DFT results

Experimentally, GaSe (phase not stated) has a formation enthalpy of -145 kJ/mol, or -0.7514 eV/atom (single crystal, 298.15 K, combustion and synthesis calorimetry).
Task: estimate the HSE06+D3(BJ) result for 3R-GaSe (remark: doubtful: it includes the strain energy of another functional's geometry).
Answer: E_form -0.7 eV atom⁻¹

Task: estimate the r²SCAN+SOC result for ordered Ga2SnTe0.5S0.5 [I-4, #82].
Answer: E_form -0.2 eV atom⁻¹

Q: What does HSE06+D3(BJ) give for HfVS4 [P2/m, #10]?
A: The E_form is -1.5 eV atom⁻¹.

Task: estimate the r2SCAN result for YZrSb [P4/nmm, #129].
Answer: E_form -1.0 eV atom⁻¹

Q: What does rev-vdW-DF2 give for PbCd2S3 [Imm2, #44]?
A: The E_form is -0.6 eV atom⁻¹.

Q: What does revTPSS give for LaZnSi [P4/nmm, #129]?
A: The E_form is -0.4 eV atom⁻¹.

Q: What does HSE06 give for TlAlO2 [P6_3/mmc, #194] (remark: doubtful: it includes the strain energy of another functional's geometry)?
A: The E_form is -2.0 eV atom⁻¹.

Q: What does r²SCAN+D3(BJ) give for SiTe2 [Ibam]?
A: The E_form is -0.1 eV atom⁻¹.

Q: What does r2SCAN give for Sc3GaSe4Te2 [C2, #5]?
A: The E_form is -1.4 eV atom⁻¹.

Q: What does PBEsol give for SrMoF6 [P312, #149]?
A: The E_form is -3.0 eV atom⁻¹.

Task: estimate the HSE06 result for Ti2Pt3 [C2/m, #12].
Answer: E_form -1.0 eV atom⁻¹

Q: What does PBEsol give for BeOsPb [I4mm, #107]?
A: The E_form is 0.4 eV atom⁻¹.

Q: What does rSCAN give for TaTiN [P31m, #157] (remark: doubtful: it includes the strain energy of another functional's geometry)?
A: The E_form is -1.3 eV atom⁻¹.

Task: estimate the MACE-MPA-0 (machine-learned potential) result for B4NP3 [P3m1].
Answer: E_form -0.3 eV atom⁻¹

Q: What does HSE06 give for VAg4 [C2/m]?
A: The E_form is 0.1 eV atom⁻¹.

Task: estimate the MACE-MPA-0 (machine-learned potential) result for Ga2AlN2As [P3m1, #156].
Answer: E_form -0.5 eV atom⁻¹

Q: What does AM05 give for HfZnNi [I4mm, #107]?
A: The E_form is -0.3 eV atom⁻¹.

Q: What does r²SCAN+D3(BJ) give for ordered Mg0.5Cd0.5S [R-3m, #166]?
A: The E_form is -1.0 eV atom⁻¹.

Q: What does optB86b-vdW give for YPdAu4 [R3m, #160]?
A: The E_form is -0.5 eV atom⁻¹.

Q: What does r2SCAN give for Mg3Cd2HgS6 [C2/m] (remark: doubtful: it includes the strain energy of another functional's geometry)?
A: The E_form is -0.9 eV atom⁻¹.

Task: estimate the r2SCAN result for NaCa2AlS4 [I-42m].
Answer: E_form -1.8 eV atom⁻¹

Q: What does HSE06 give for V3Ta2NbC6 [P-3m1, #164] (remark: doubtful: it includes the strain energy of another functional's geometry)?
A: The E_form is -0.6 eV atom⁻¹.

Task: estimate the r2SCAN result for Mg6CuGa [I4/mmm, #139].
Answer: E_form 0.0 eV atom⁻¹

Task: estimate the r2SCAN result for MgScNO [Pmma, #51].
Answer: E_form -2.5 eV atom⁻¹

Q: What does PBEsol give for Zn2Ga2O5 [R3m, #160]?
A: The E_form is -1.7 eV atom⁻¹.

Q: What does PBEsol give for MgCdZnS3 [P63mc]?
A: The E_form is -0.9 eV atom⁻¹.

Task: estimate the r2SCAN result for SnSeS [I2_12_12_1, #24].
Answer: E_form -0.4 eV atom⁻¹

Q: What does LDA give for Sn2Ge3S2Se3 [R3m] (remark: doubtful: it relaxed to a cell whose proportions differ from the given one's by over 8%)?
A: The E_form is -0.4 eV atom⁻¹.

Task: estimate the PBEsol result for Tl2PbGeBr6 [R3].
Answer: E_form -0.9 eV atom⁻¹

Q: What does PBEsol+SOC give for Ta4CuGa [I422] (remark: doubtful: it includes the strain energy of another functional's geometry)?
A: The E_form is -0.1 eV atom⁻¹.

Q: What does r²SCAN+D3(BJ)-ATM give for Mg3Zn2Se5 [R-3m]?
A: The E_form is -1.1 eV atom⁻¹.

Q: What does PET-MAD-S 1.6 (machine-learned potential) give for RaAu2I6 [I4/mmm]?
A: The E_form is -0.8 eV atom⁻¹.